Compound, Symmetry, Method, Net moment [μB per atom]
LaAs5, P21/m, DFT-r2SCAN, 0.0
tetragonal MoFeCo4Ga2, "I41/amd, #141", DFT-r2SCAN, 1.0